{"formula": "Ir4CuPd5", "sg": "P2/m", "xc": "DFT (r2SCAN)", "mean distance from Pd to its 12 nearest neighbours [Å]": 2.731, "mean distance from Cu to its 12 nearest neighbours [Å]": 2.718}
{"formula": "ScTi2Al4", "sg": "I4/mmm", "xc": "TM", "density of states within about 0.2 eV of the Fermi level [states/eV per atom]": 0.906}
{"formula": "ordered Sn0.5Ge0.5", "sg": "P3m1", "case": "+0.75% biaxial strain parallel to (11-20)", "xc": "DFT-PBEsol", "remark": "without LO-TO splitting", "highest zone-center phonon frequency [cm-1]": 244}
{"formula": "Ta2Pb", "sg": "I4/mmm", "case": "-3.6% biaxial strain parallel to (110)", "xc": "MACE-MPA-0 (machine-learned potential)", "remark": "without LO-TO splitting", "highest zone-center phonon frequency [cm-1]": 180}